Q: What does r²SCAN give for calcite-type InBO3 (space group R-3c)?
A: The static permittivity behind the polarons is 9.4.

Task: estimate the r²SCAN result for InGaO3 (space group Ibca).
Answer: static permittivity behind the polarons 13.4